Calculated properties

r²SCAN on r²SCAN+rVV10 geometries gives an N atom (bonded to 2 C and Zr, and to Ga of the surface) of intact adsorbed ZrCp(NMe2)3 on pristine surface of amorphous InGaZnO4 (at a coverage of 0.86/nm²) (remark: one small patch, and a learned potential made the glass; at best metastable, as a reacted form is lower) a ground-state Bader charge of N of -1.26 e, a N Bader charge (core-hole state, incl. hole charge) of -1.20 e and a change in adsorbate Bader electron population from the ground state to the core-hole state (overestimates electron transfer) of 0.24.
HSE06 gives a threefold-coordinated Ge site (two Ge neighbors, one O neighbor) with F added to its dangling bond near the Al2O3/Ge(001) boundary (0.8 Å deep in Ge, interface 1, top Al2O3/Ge(001) interface) (remark: one site in one model; the site was built around H, so may be tight; a lower structure may be missing; the passivant also bonds to other atoms; not checked against measurements) a ΔE_pass (molecular F2 reference, EF at Ge midgap, negative if exothermic) of -3.93 eV and a reaction energy for passivation by HF with release of 1/2 H2 (EF at Ge mid-gap, negative = exothermic) of -1.02 eV.
ωB97X-D3(BJ) predicts that gaseous MoCl3Br (name: bromotrichloromolybdenum) has a Mo–Cl distance (center to ligand) of 2.222 Å, an interatomic distance d(Mo-Br) of 2.363 Å, a ∠Br–Mo–Cl of 109 deg and a ∠Cl–Mo–Cl of 110 deg.
ωB97X-D3(BJ) gives the transition state of the gas-phase reaction MoO2Br2 + SiH3OSiOSiH3 → MoO2(SiBr(OSiH3)2)Br (singlet path, step 2 of 2; second reactant: a molecular model of a twofold Si, which is a silylene; surface modeled: silica) a Mo–Br distance (bond broken in the reaction) of 3.27 Å, a Mayer bond order of the reaction's scissile Mo–Br bond of 0.18, a Mo-Si bond distance (bond that forms during the reaction) of 2.51 Å, a Mo-Si Mayer bond order (bond formed by the reaction) of 0.89, a Si-Br bond distance (bond that forms during the reaction) of 2.24 Å and a Si-Br Mayer bond order (bond formed by the reaction) of 1.05.
transition-state theory with Eckart tunneling on PBE0-D3(BJ)//ωB97X-D3(BJ) gives the gas-phase reaction SiCl3(CH2CH2CH3) + SiH(OSiH3)3 → SiHCl2(CH2CH2CH3) + SiCl(OSiH3)3 (second reactant: a molecular model of a hydride; surface modeled: silica) (remark: not checked against measurements) a log10(k∞/cm³ molecule⁻¹ s⁻¹) at 100 °C of -39.1, a log10(k∞/cm³ molecule⁻¹ s⁻¹) at 200 °C of -34.3, a log10(k∞/cm³ molecule⁻¹ s⁻¹) at 300 °C of -31.1 and a log10(k∞/cm³ molecule⁻¹ s⁻¹) at 400 °C of -28.9.
scalar-relativistic MP2 predicts that a single gas-phase pair of neutral H and Cr atoms (lowest state found, classical two-body scattering using the repulsive portion of V(R), COM collision energy) (remark: not checked against measurements; less sure, as one determinant describes the pair poorly) has a σm at 1000 eV of 0.117 Å² and a σm at 3000 eV of 0.0322 Å².
r²SCAN+rVV10 gives an F atom (bonded to C; one of 4 alike) of gaseous tetrafluoroethylene (C2F4) (isolated molecule) a d_F-C of 1.32 Å.
PBEsol predicts that Y-doped tetragonal (P42/nmc) ZrO2 with Y on 6.25% of cation sites and compensating vacancies on 1.56% of O sites (0 GPa, Zr30Y2O63 quasirandom supercell, single configuration) (remark: the same calculation in r2SCAN+rVV10 missed its lab check) has a tr(ε^S)/3 (static, relative) of 43.3, a lowest principal clamped static permittivity ε^S of 22.6, a middle eigenvalue of the static dielectric tensor at fixed strain of 52.6 and a largest principal static dielectric constant at fixed strain of 54.6.
r²SCAN+rVV10 gives the etch step (*O)Si(OH)3 + H3PO4(g) → *OH + Si(OH)3(OPO(OH)2)(g) (H3PO4 breaking the last Si-O back bond; once the site has reacted with 1 H2O) on hydroxylated α-quartz SiO2(0001) (9.7 geminal silanols/nm²) (A_cell = 1.44 nm²) (remark: not checked against measurements) an adsorption energy of the pre-reaction complex (negative if exothermic) of -1.22 eV, a reaction energy from separated reactants to separated products of 0.61 eV, a ΔE (separated reactants → adsorbed products) of -1.02 eV and an energy required to desorb the volatile reaction product of 1.62 eV.
scalar-relativistic ωB97M-V predicts that an isolated pair of neutral F and Co atoms (lowest electronic state found, relative to the separate atoms) (remark: not checked against measurements) has an interatomic potential at 1.5 Å of -3.054 eV.
PBEsol gives Pd_6/ML-WSe2 (ML = monolayer) (most stable structure located, not reacted with the substrate) (remark: the same calculation in r2SCAN+rVV10 missed its lab check) a cluster binding energy per atom vs. separated adatoms on the surface (positive = bound) of 0.39 eV, an energy to remove one atom from the cluster as an isolated adatom of 0.74 eV, a ΔE per atom relative to bulk metal of 1.67 eV, a binding energy per atom relative to free atoms (positive = bound) of 2.78 eV, an energy required to break up into separate 4- and 2-atom clusters on the surface of 1.23 eV and an energy required to break up into separate 3- and 3-atom clusters on the surface of 1.13 eV.
ωB97M-V//ωB97X-D3(BJ) predicts that the gas-phase dissociative ionization e⁻ + SiH3OO → O2⁺ + SiH3 + 2 e⁻ (parent molecule: silylperoxyl radical) (remark: not checked against measurements) has a thermodynamic threshold energy at 0 K of 14.37 eV.